First-principles data

We ran DFT (LDA) on Mg3CdB8 (P6/mmm) (remark: doubtful: it includes the strain energy of another functional's geometry) and found that its formation energy from the elements is 0.00 eV per atom.